DFT results

HSE06+D3 run on S4 Sn1 Zr1 in C2/c, 2D form, 2 layers finished: average nearest-neighbor distance = 2.522 Å, thickness between the outermost atoms = 9.018 Å, mean interlayer spacing ⟨d⟩ = 6.102 Å
DFT-PBEsol run on C6 Hf4 Ta1 V1 in P1, neutral vanadium-on-hafnium antisite defect (site 3 of 4), 36-atom cell finished: D(E) averaged from about 0.4 eV below to about 0.4 eV above EF = 0.341 states/eV per atom
DFT-HSE06 run on Sr2BiSbO6 in R3 finished: formation energy from the elements = -2.07 eV/atom
DFT-r2SCAN run on ordered Cd₀.₅Hg₀.₅Se₀.₅Te₀.₅ in Pmc2₁, (010) surface plane, 7.7 Å film finished: ionisation energy = 5.24 eV
rev-vdW-DF2 run on Ba2 Bi1 in I4/mmm, neutral bismuth vacancy defect (VBi), 30-atom cell finished: D(E) averaged from about 0.4 eV below to about 0.4 eV above EF = 0.876 states/eV per atom
optB88-vdW run on In1 Ir1 Y2 in P4/mmm, neutral yttrium-on-iridium antisite defect (YIr), 32-atom cell finished: D(E) averaged from about 0.4 eV below to about 0.4 eV above EF = 0.666 states/eV per atom
MACE-MPA-0 (machine-learned potential) run on Al4 Ta1 Ti1 in Cmcm, (010) surface plane, 6.1 Å film finished: γ_surf = 1.86 J m-2
HSEsol run on Ba3 La1 Te4 in Cmmm finished: D(E) averaged from about 0.4 eV below to about 0.4 eV above EF = 0.279 states/eV per atom